Calculated properties

compound, space group, system, functional, remark, result
amorphous In-Ga-Zn oxide (In:Ga:Zn = 10:1:1), -, "In atom (bonded to 5 O and 1 H; to 5 O without the defect; 2.01 Å from the defect) at interstitial H (charge -1; as H on metal; nearest metals In at 2.0 Å, In at 2.0 Å, In at 2.5 Å, In at 3.0 Å and Zn at 3.1 Å)", r²SCAN, "such values missed their lab check, which had only other elements; a learned potential made the glass; usually not the lowest form at this charge", ¹¹⁵In NMR quadrupolar coupling parameter C_Q 106 MHz; EFG asymmetry parameter η 0.71
hydrogenated a-SiC containing 42 atom % H (Si40C44H60 supercell), -, "reaction Si-CH3 + NH3 → Si-NH2 + CH4 of one molecule with one Si-CH3 bond, at one 1.87 Å bond picked for a low transition state, with the attacked Si bonded to 1 H and 3 C, and the leaving C to 3 H and 1 Si at angles of 107°, 112° and 114° to the bond, before the molecule comes", r2SCAN+rVV10, the glass is a bond-switching model, atoms-in-molecules (AIM) charge on the Si undergoing attack 2.70 e; partial charge (Bader) on the leaving C -0.74 e
H2O* + Cl* → HCl* + OH* on Ir(111), -, -, RPBE//rev-vdW-DF2, -, E_act vs. separately adsorbed reactants 1.37 eV
amorphous SiO2 surface bearing 4.1 OH groups per nm², -, "reaction OH* + EtOH → OEt* + H2O (EtOH = ethanol), 1.45 nm² cell, gas at 10 Pa", transition-state theory on r2SCAN+rVV10, this method missed its lab check on sticking probabilities; a higher saddle may lie on the way; one patch of a glass that a learned potential made; the saddle covers only part of the step; the slab has a lower form, "log10(r_net / s⁻¹) per site at 150 °C, competing reactions neglected -4.1; log10(r_net / s⁻¹) per site at 250 °C, competing reactions neglected -3.5; log10(r_net / s⁻¹) per site at 350 °C, competing reactions neglected -3.2; log10(r_net / s⁻¹) per site at 450 °C, competing reactions neglected -2.9"
"the aqueous oxidation of the Si-Si bond of SiF-Si at a corner of a ten-atom cage cut from silicon and capped with H, as on a (111) face (a cluster model of silicon) by HO2⁻", -, "3 further explicit waters, etchant at 1 mol/L, multistep oxidation", r2SCAN-D4/SMD//B3LYP-D4, this method missed its lab check, "Δ‡G at 25 °C (greatest increase from the reactants or any preceding local minimum, counting those off the path) 61.3 kJ/mol; log₁₀(k_TST/s⁻¹) per bond (25 °C, [etchant] = 1 M) 2.1"
pristine Co(0001), -, "bis(cyclopentadienyl)cobalt adsorbed on a full inhibitor layer of aniline (bound by aniline → C6H6N* + ½ H2; 2.0 per nm²), less one molecule per cell,, 1.47 nm² cell, gas at 10 Pa", transition-state theory on rev-vdW-DF2//r2SCAN+rVV10, not checked against measurements; with estimated vibrations, "base-10 logarithm of the equilibrium fractional coverage of the intact adsorbate at 250 °C, without reactions -3.4"
"SiOCN glass (H atomic fraction 11%, model stoichiometry Si40O40N18C10H14)", -, "reaction Si-N + HCl → Si-Cl + H-N of one molecule with one Si-N bond, at one 1.72 Å bond picked for a low transition state, with the attacked Si bonded to 1 O and 3 N, and the leaving N to 1 H and 2 Si at angles of 116° and 116° to the bond", PBE0-D3(BJ) on r2SCAN+rVV10 geometries, the glass is a bond-switching model; the highest of 2 saddles; the attacked bond doesn't fully break, calculated Eg(Γ) at the transition state 6.03 eV
Mn at the fcc Rh Σ7 (321)[-111] symmetric tilt GB, -, one solute atom per 0.81 nm², RPBE, the same calculation in r2SCAN missed its lab check, "solute binding energy at the most stable site relative to a substitutional site in bulk Rh, negative if bound -0.04 eV"
gas-phase dissociative electron attachment e⁻ + AlMe2(NH3) → AlMe2⁻ + NH3, -, -, r2SCAN-D4//ωB97X-D3(BJ), not checked against measurements, thermochemical threshold at 0 K 0.16 eV
Ta atom at the [1-100]-axis symmetric tilt grain boundary on the (11-21) plane of hcp Ru, -, "substituting for Ru 0.7 Å from the boundary plane, one solute atom per 0.84 nm²", r²SCAN, this method missed its lab check, "solute segregation energy, referenced to a substitutional site in bulk Ru (negative values favour segregation) -0.31 eV"
an O vacancy near the interface of amorphous Al2O3 on bixbyite In2O3(001), -, 0.1 Å into the amorphous Al2O3 from interface 1, HISS, one site in one model; shallow levels aren't counted; a nearby site is lower; a lower state of another sort isn't counted; includes a wider rearrangement of the stack; a lower structure may be missing, thermodynamically stable charge state q at EF = Ev of bixbyite In2O3 2 e; stable charge state with the Fermi level at the conduction band minimum of bixbyite In2O3 0.00 e
the reaction NH2* + O* → NH* + OH* on Cu(111), -, -, harmonic transition-state theory on RPBE//rev-vdW-DF2, -, "log10 k_fwd (s⁻¹ per site, unit coverages) at 200 °C 5.8; log10 k_fwd (s⁻¹ per site, unit coverages) at 300 °C 7.0; log10 k_fwd (s⁻¹ per site, unit coverages) at 400 °C 7.9; base-10 logarithm of the per-site reverse rate constant in s⁻¹ at 300 °C and unit coverages 6.2"
rutile TiO2 with 1 Ti replaced by Ca and 1 oxygen vacancy in a supercell of 12 formula units, -, "lowest arrangement found, stress-free, space group Pm, the ideal rutile cell's axes a ≤ b", PBEsol on r2SCAN+rVV10 geometries, not checked against measurements; the rutile cell is partly reconstructed; the rutile cell can't hold a distortion that may lower it, mean Born effective charge Z*aa of Ti 5.62 e; average Born effective charge of Ti along the b axis 5.62 e; site-averaged BEC of Ti along c 6.73 e; mean Born effective charge Z*aa of Ca 2.96 e; average Born effective charge of Ca along the b axis 2.96 e; site-averaged BEC of Ca along c 2.73 e
reaction Co(tmeda)Cl2* + H* → Co(tmeda)Cl* + HCl* on Al/Co-terminated CoAl(110), -, tmeda: tetramethylethylenediamine, harmonic transition-state theory on optB88-vdW//rev-vdW-DF2, "the same calculation in rev-vdW-DF2 missed its lab check on barriers; only an estimate, as no saddle converged", "log10 k_fwd (s⁻¹ per site, unit coverages) at 200 °C -0.6; log10 k_fwd (s⁻¹ per site, unit coverages) at 300 °C 1.8; log10 k_fwd (s⁻¹ per site, unit coverages) at 400 °C 3.5; base-10 logarithm of the per-site reverse rate constant in s⁻¹ at 300 °C and unit coverages 9.7"
AlIn3As4, "P-43m, No. 215", "lanthanum-for-aluminum substitution, an ordered alloy", r2SCAN+rVV10, -, minimum La–As interatomic distance in charge state 0 2.88 angstrom; La dopant offset from the lattice site at q = 0 0.08 angstrom
gas-phase reaction ZrCl2(OH)2 → ZrCl2(OH) + OH, -, -, ωB97M-V//PBE0-D3(BJ), not checked against measurements, BDE at 298 K 523.2 kJ/mol; Gibbs energy change on reaction at 298 K and 1 bar 480 kJ/mol; Gibbs energy change on reaction at 500 K and 1 bar 451 kJ/mol; Gibbs energy change on reaction at 700 K and 1 bar 423 kJ/mol